Calculations on Zr2Ti3N5 (C2/m) with DFT (LDA) yield an average DOS within approximately ±0.4 eV of the Fermi level of 0.407 states/eV per atom.
Calculations on orthorhombic NiTiSi with DFT (LDA) yield an average DOS within approximately ±0.4 eV of the Fermi level of 0.562 states/eV per atom.
With DFT-PBE, we obtain for the neutral point defect Alᵢ in Al₈Zr₂CaSr (Cm) (36 atoms/cell) an average DOS within approximately ±0.4 eV of the Fermi level of 0.421 states/eV per atom.
With RPBE, we obtain for Fe₄CrTi₃S₈ (P3̄m1) (remark: doubtful) an average DOS within approximately ±0.4 eV of the Fermi level of 0.698 states/eV per atom, a spin polarization around the Fermi energy of -64.44 % and a largest on-site spin moment of 2.851 μ_B.
Calculations on the neutral point defect V_{K} in ThCr2Si2-type Ni₂KSe₂ (25 atoms/cell) with DFT-PBE yield an average DOS within approximately ±0.4 eV of the Fermi level of 1.153 states/eV per atom.
With DFT-PBEsol, we obtain for Cd (cadmium metal) (Fm3̄m) (remark: doubtful) an average DOS within approximately ±0.4 eV of the Fermi level of 0.373 states/eV per atom.
With DFT-r2SCAN, we obtain for GeSi₄C₄Sn (R3m) an average DOS within approximately ±0.4 eV of the Fermi level of 0.116 states/eV per atom.
With revPBE, we obtain for the point defect Mn_{Co} in CoFe₄ (R3̄m) (25% Mn doping) an average DOS within approximately ±0.4 eV of the Fermi level of 0.747 states/eV per atom, a spin polarization around the Fermi energy of 11.52 %, a net spin magnetic moment per cell of 45.31 μ_B and a largest on-site spin moment of 2.569 μ_B.
Calculations on a neutral Pt-on-Ti antisite in HfTiPtSe6 (P3m1) (36-atom cell) with optB88-vdW yield an average DOS within approximately ±0.4 eV of the Fermi level of 0.217 states/eV per atom.
With DFT-PBE, we obtain for ZrHfNi₄Si₄ (Cmmm) an average DOS within approximately ±0.4 eV of the Fermi level of 0.548 states/eV per atom.
Calculations on the point defect Sn_{Bi} in TaBiS₄ (P6̄m2) (sublattice concentration 1/4) with PBE+D3(BJ) yield an average DOS within approximately ±0.4 eV of the Fermi level of 0.599 states/eV per atom.
Calculations on a neutral C vacancy in Sr2Sc2CAs2 (P-6m2) (28-atom cell) with DFT-r2SCAN yield an average DOS within approximately ±0.4 eV of the Fermi level of 0.401 states/eV per atom.
Calculations on MnTe₂ (manganese ditelluride) (Pa3̄) with DFT (LDA) yield an average DOS within approximately ±0.4 eV of the Fermi level of 0.794 states/eV per atom, a spin polarization around the Fermi energy of -26.85 % and a largest on-site spin moment of 3.282 μ_B. When it is measured, the ordered moment is 5 μB (cubic, for Mn, 4.2 K).
With DFT-PBEsol, we obtain for the neutral point defect V_{O} (site 4 of 6) in Nb₂ZrHfO₈ (Pmm2) (24 atoms/cell) an average DOS within approximately ±0.4 eV of the Fermi level of 0.331 states/eV per atom.
With PBE+D3(BJ), we obtain for vanadium substituting for niobium in MoNbS₄ (P6̄m2) (sublattice concentration 1/4) an average DOS within approximately ±0.4 eV of the Fermi level of 0.348 states/eV per atom, a spin polarization around the Fermi energy of -7.52 %, a net spin magnetic moment per cell of 1.467 μ_B and a largest on-site spin moment of 0.648 μ_B.
Calculations on AlGaTi₂ (Cmmm) with DFT (LDA) yield an average DOS within approximately ±0.4 eV of the Fermi level of 0.773 states/eV per atom.
Calculations on the point defect Sb_{Bi} in rhombohedral bismuth (6.25% Sb doping) with DFT-PBEsol (remark: doubtful) yield an average DOS within approximately ±0.4 eV of the Fermi level of 0.223 states/eV per atom.
Calculations on HfNbCP (P4/mmm) with DFT-PBE yield an average DOS within approximately ±0.4 eV of the Fermi level of 0.443 states/eV per atom.
Calculations on the point defect N_{Se} (site 4 of 8) in MoW₂NbSe₈ (P3m1) (sublattice concentration 1/24) with DFT (LDA) yield an average DOS within approximately ±0.4 eV of the Fermi level of 0.267 states/eV per atom.
With DFT-PBE, we obtain for NbHf₅N₆ (C2/m) an average DOS within approximately ±0.4 eV of the Fermi level of 0.309 states/eV per atom.
Calculations on the point defect Mo_{Ti} in Ti₂ZrHf₂N₅ (C2/m) (sublattice concentration 1/6) with DFT-PBE yield an average DOS within approximately ±0.4 eV of the Fermi level of 0.363 states/eV per atom.
With DFT-PBE, we obtain for TiSi2 (C2/c) an average DOS within approximately ±0.4 eV of the Fermi level of 0.281 states/eV per atom.
Calculations on the neutral point defect v_{O} (next to 2 Ti and 1 V) in VTiO₄ (Cmmm) (24 atoms/cell) with DFT-PBEsol yield an average DOS within approximately ±0.4 eV of the Fermi level of 0.483 states/eV per atom, a spin polarization around the Fermi energy of 80.02 %, a net spin magnetic moment per cell of 5.997 μ_B and a largest on-site spin moment of 1.039 μ_B.
Calculations on WMoS2Te2 (Pm) with optB86b-vdW yield an average DOS within approximately ±0.4 eV of the Fermi level of 0.305 states/eV per atom.